Computed values

[r²SCAN+rVV10] Eu₂H₃I (No. 164) (remark: the magnetic order is undecided): net magnetization = 2.33 Bohr magnetons per atom
[r2SCAN meta-GGA] AlFeNaH₆ (No. 216): weight fraction released as H₂ in the first step = 2.70 %
[r²SCAN+U] Fe₃Cu₄LaO₁₂ (No. 204): theoretical density = 6.35 g/cm³, E_hull (compound itself excluded from the hull) = 135 meV/atom
[r2SCAN meta-GGA] Lu₂TaO₈As (No. 13): volume = 11.7 Å³/atom